DFT results

PET-OMat-S (machine-learned potential) run on LaNiZr2 (space group P4/mmm) finished: bulk modulus B = 65 GPa
EAM (force field) run on AgCuPt (space group P4/nmm) (remark: doubtful: it relaxed to a cell whose proportions differ from the given one's by over 8%) finished: bulk modulus B = 142 GPa
GGA-PBEsol run on CaPPd2Sb (space group I4mm) finished: bulk modulus B = 99 GPa
GGA-PBEsol run on C3NTi3V (space group R3m) finished: bulk modulus B = 291 GPa
MACE-MPA-0 (machine-learned potential) run on ZnCdO4 (space group P21/c) finished: bulk modulus B = 126 GPa
HSE run on AgInLaSr (space group P4mm) finished: bulk modulus B = 36 GPa
SevenNet-l3i5 (machine-learned potential) run on AlNb8 (space group Fmmm) finished: bulk modulus B = 172 GPa
BEEF-vdW run on ordered Ta0.5Nb0.5Mn (space group P4/mmm) finished: bulk modulus B = 230 GPa
SevenNet-0 (machine-learned potential) run on AgAu2Ru (space group I-4m2) (remark: doubtful: it relaxed to a cell whose proportions differ from the given one's by over 8%) finished: bulk modulus B = 137 GPa
PET-OMat-S (machine-learned potential) run on Mn4Al3GaGe4 (space group I4mm) finished: bulk modulus B = 118 GPa
PET-MAD-S 1.6 (machine-learned potential) run on CdHg4STe4 (space group Imm2) finished: bulk modulus B = 41 GPa
PET-OMat-S (machine-learned potential) run on NbNi5 (space group F-43m) finished: bulk modulus B = 205 GPa
PET-OMAD-S+D3(BJ) (machine-learned potential) run on BiS4Sb3Te2 (space group Cm) finished: bulk modulus B = 47 GPa
PET-OMat-S (machine-learned potential) run on Bi4Sc7Zr (space group I-42m) finished: bulk modulus B = 66 GPa
HSE run on CoHfNiSi3 (space group R3m) finished: bulk modulus B = 171 GPa
MACE-MPA-0 (machine-learned potential) run on AlAs2Y (space group P3m1) (remark: doubtful: the cell is unstable against strain in DFT) finished: bulk modulus B = 53 GPa